1. hydroxylated m-HfO2(-111) with terminal and bridging OH coverages of 2.3 and 2.3 nm⁻², surface Hf atom (bonded to 6 O, and to N of the adsorbate; 1.5 Å below the adsorbate-free surface's top heavy atom; one of 2 alike) beside intact adsorbed Mo(NtBu)2(NMe2)2, at a coverage of 0.57/nm²: HSE06 ΔSCF on r2SCAN+rVV10 geometries (remark: its lab check passed, but had no case like this; its calibration, in a metal, may not carry over; less sure for a transition metal in a compound) core-level Hf 4f7/2 binding energy (from the vacuum level of the adsorbate-free surface, calibrated to one measured line) 21.25 eV